First-principles data

Compound	System	Theory	Remark	Interatomic distance between the reacting nitrogen and hydrogen atoms at the transition state [Å]	Interatomic distance between the reacting oxygen and hydrogen atoms at the transition state [Å]
amorphous HfO$_{2}$ with 6.7 OH/nm²	reaction Hf(NMe2)4 → HfC8H24N4(H)* (in which the surface's O-H bond parts, with what it took from the surface in brackets; Hf(NMe2)4 = tetrakis(dimethylamido)hafnium) at a full inhibitor layer of butylphosphonic acid (bound by BuPO3H2 + OH* → PC4H10O3* + H2O; 3.3 per nm²), 1.19 nm² cell	r2SCAN+rVV10	an unconfirmed saddle; one patch of a glass that a learned potential made	1.23	1.30